DFT results

At the r²SCAN level, Mn3Si4 (I4/mmm) shows a shear modulus μ of 88 GPa and an E of 234 GPa.
At the r²SCAN level, W2Si (Fddd) shows a transport spin polarisation Pt (negative for minority spin) of 0.00 %, a lowest intraband plasma frequency over all polarization directions of 2.72 eV, a maximum plasma frequency over all directions of 3.95 eV, a product of bulk resistivity and electron mean free path of 18.8 10⁻¹⁶ Ω m², a resistivity–mean free path product along the most favorable axis of 14.1 10⁻¹⁶ Ω m² and a ρλ along the worst axis of 26.3 10⁻¹⁶ Ω m².
According to r²SCAN, a (100)-oriented surface of ZrSiO4 (I41/amd) has a H2O adsorption energy of -1.04 eV.
According to HSE, KNaSmNbO5 (P4/nmm) (remark: 4f levels left out) has a theoretical bandgap of 4.95 eV.
According to r2SCAN, with faces that a learned potential relaxed and DFT didn't, Ca4CoO6 (R-3c) has a formation energy of a 5 nm nanoparticle from MLIP-relaxed slabs (no DFT relaxation) of -2.551 eV per atom.
According to r²SCAN, Ni5AsSe2 (I4/mmm) has a V/N of 14.9 A^3/atom.
According to r²SCAN, Ta2Mn3Si (P63/mmc) has a formation energy from the elements of -0.35 eV per atom.
According to r2SCAN+rVV10, iridarsenite (IrAs2) (P21/c) has a ρ_calc of 10.83 g/cm3, an energy relative to competing phases of -123 meV atom⁻¹ and a cohesive energy of 5.13 eV per atom. When IrAs2 (P21/c) is measured, the density is 10.86 g/cm³ (300 K).
According to r²SCAN, the (201) surface of Ti2Nb2C3 (C2/m) has a surface energy of 2.66 J/m².
At the r2SCAN+rVV10 level, dolomite-type MgSn(BO3)2 shows a ρ_calc of 4.56 g/cm3, an energy relative to competing phases of -30 meV atom⁻¹ and a cohesive energy of 6.07 eV per atom.
At the HSE level, Gd15Cu16ScO48 (R3) shows a V/N of 10.8 A^3/atom.
At the r²SCAN level, PbNb2O6 (C2/m) shows a formation energy from the elements of -2.59 eV per atom.
At the r²SCAN level, a (011)-oriented surface of Ho2TeS2 (Immm) (remark: 4f levels left out) shows an ionization energy of 5.92 eV.
At the r²SCAN level, a (11-20)-oriented surface of Mg3MoO6 (R-3) (remark: from the mean of two faces 0.6 eV apart; about 0.7 eV less on a face of like energy) shows an ionisation potential from a semi-local functional of 6.77 eV and a semi-local DFT electron affinity (EA) of 3.97 eV.
At the r²SCAN level, a (112)-oriented surface of ZnInGaO4 (Cmcm) shows a surface energy of 1.11 J/m².
According to r2SCAN+U, Sr8Y3Cu8GaNb4O32 (Imm2) has a shear modulus μ of 69 GPa and an E of 177 GPa.
According to r2SCAN+rVV10, Sr3Sn2Se7 (P21/c) has a K0 of 30 GPa.
According to r²SCAN, Ta63ReN64 (I4/mmm) (remark: the magnetic order is undecided) has a site magnetic moment (max.) of 0.93 Bohr magnetons, a magnetization of 0.02 T and a modulus of the electron spin polarization P(EF) of 11 %.
At the r2SCAN+U level, normal spinel Mg2SnO4 shows a ρ_calc of 4.88 g/cm3 and an energy relative to competing phases of 37 meV atom⁻¹. As measured, it has a density of 4.74 g/cm³.
According to r2SCAN+U, AcVO4 (I41/amd) has a theoretical minimum vertical gap between the valence and conduction bands of 3.63 eV.
According to r²SCAN, Ca4Ta2O9 (P-3c1) has an elongation of the Wulff polyhedron of 1, an equilibrium crystal shape (ECS) flatness of 1.3, a weighted surface energy γ̄ (Wulff shape) of 1.08 J/m², a formation energy of a 5-nanometer particle of -3.216 eV per atom and a sphericity (Wulff construction) of 0.91.
According to r2SCAN+D4, SbAsSe3 (P21/c) has a vacuum level offset ΔE_vac between the two sides of an isolated layer of 0.00 eV.
At the the study of doping limits (r2SCAN+rVV10, against HSE06's band edges) level, PbGeS2 (Pmc21) shows an n-type doping limit (E_CBM − EF) of 0.34 eV.
At the r²SCAN level, Pd4Pt5Al4 (I4/m) shows an energy relative to competing phases of 51 meV atom⁻¹, a cohesive energy of 5.34 eV per atom and a N(EF) of 0.30 per eV per atom.
At the r2SCAN+rVV10 level, YbAu3 (Pmmn) shows a formation energy from the elements of -0.68 eV per atom.
At the r²SCAN level, Ti16Fe15Bi (Fm-3m) shows a shear modulus μ of 49 GPa and an E of 129 GPa.
According to r²SCAN, CaNi2F6 (P-31m) (remark: the magnetic order is undecided) has a net magnetization of 0.44 Bohr magnetons per atom.
According to r²SCAN, Nb2VC2 (C2/m) has a ρ_calc of 7.09 g/cm3, an energy relative to competing phases of 39 meV atom⁻¹, a cohesive energy of 7.16 eV per atom and a N(EF) of 0.41 per eV per atom.
At the r²SCAN level, Mg2ZrO4 (C2/m) shows a theoretical bandgap of 4.48 eV.
At the r2SCAN+rVV10 level, Y4CoTe (P21/m) shows a V/N of 27.1 A^3/atom.
At the r²SCAN level, a (010)-oriented surface of NaAgGe (Pnma) (remark: on (010), next to Ag and Ge) shows a r2SCAN E_act for surface dissociation of H2 (gas-phase initial state) of 0.74 eV and a r²SCAN transition state energy for dissociative chemisorption of H2 of 0.74 eV.
At the r2SCAN+rVV10 level, half-Heusler TiPdSn (F-43m) shows a formation energy from the elements of -0.64 eV per atom.